Calculated properties

Crystal & Symmetry & Theory & Static dielectric constant & measured \\
\hline
In1 Se3 & P1, No. 1 & r2SCAN and r2SCAN+rVV10 & 14.3 & - \\
Ba2Mn2Sb2O & P63/mmc & r2SCAN+rVV10 and PBEsol+U & 16.3 & - \\
Ba2 F1 Nb1 O9 P2 & P2_1, No. 4 & r2SCAN & 9.7 & - \\
zinc-blende MnTe & - & r2SCAN+rVV10 and PBEsol+U & 8.7 & MnTe (hexagonal, P63/mmc): static permittivity = 19.3 (single crystal, 300 K, unpolarised light, Kramers-Kronig of IR reflectance) \\
In3GaP4 & P-43m & r2SCAN & 12.5 & - \\
Ba2Nd2Fe4O11 & Cmmm & r2SCAN+U and HSE06 & 28.6 & - \\
F1 N1 Ni1 & P-3m1, No. 164 & r2SCAN+rVV10 and HSE06 & 6.8 & - \\
La4 Li1 Ni1 O8 & Cmmm, No. 65 & r2SCAN+U and HSE06 & 35.2 & - \\
diamond (C) & - & r2SCAN & 5.8 & static permittivity = 5.5 (diamond, 298 K) \\
Fe1 P1 Se1 & P2_1/c, No. 14 & r2SCAN & 32.4 & - \\
Fe3 Mn1 Te4 & Cm, No. 8 & r2SCAN+U and HSE06 & 9.2 & - \\
Ca2Mg2CuP3 & P63/mmc & r2SCAN & 15.3 & - \\
F5 V1 & Pnma, No. 62 & r2SCAN and r2SCAN+rVV10 & 11.6 & - \\
K2CdO2 & Pbcn & r2SCAN & 9.9 & - \\
CrTiWO6 & P42nm & r2SCAN+U and HSE06 & 34.8 & - \\
Ga1 O4 Ru1 & P2_1/c, No. 14 & r2SCAN and PBEsol+U & 30.2 & - \\
O25 P6 Sn5 & R-3, No. 148 & r2SCAN & 7.9 & - \\
F6 Mn1 W1 & R-3, No. 148 & r2SCAN+U and HSE06 & 6.1 & - \\
Ag2 O4 Sr1 & I4_1/a, No. 88 & r2SCAN & 10.7 & - \\
Fe1 Ge1 Mn1 Ta1 & F-43m, No. 216 & r2SCAN & 61.5 & - \\
Be3(AsO4)2·2H2O & C2/c, No. 15 & r2SCAN & 6.0 & - \\
Ga1 La3 O1 S5 & Pnma, No. 62 & r2SCAN & 19.1 & - \\
Hf1 La2 O6 Sr1 & R3, No. 146 & r2SCAN & 18.8 & - \\
O3 Ru1 Sr1 & Cm, No. 8 & PBEsol+U & 33.3 & - \\
LuCuO2 & R-3m & r2SCAN & 10.5 & - \\
Ge1 O5 Y2 & P2_1/c, No. 14 & r2SCAN & 11.9 & - \\
K1 O12 P4 Y1 & P2_1, No. 4 & r2SCAN & 6.8 & - \\
K2 S2 & P-62m, No. 189 & r2SCAN and r2SCAN+rVV10 & 5.2 & - \\
Ag1 P2 S6 Sc1 & P-31c, No. 163 & r2SCAN and r2SCAN+rVV10 & 10.0 & - \\
Al1 K2 Li1 P2 & Ibam, No. 72 & r2SCAN & 9.7 & - \\
pyrophyllite dehydroxylate (Al2Si4O11) & - & r2SCAN and r2SCAN+rVV10 & 4.8 & - \\
P1 Sb3 Sn2 Zn2 & C2, No. 5 & r2SCAN and r2SCAN+rVV10 & 17.6 & - \\